r2SCAN+rVV10 gives In3AsTeSe2 (Cm) a cell volume per atom of 31.0 Å³ per atom.
r2SCAN+rVV10 gives Br1 Ni2 Te4 (#63) a cell volume per atom of 25.2 Å³ per atom.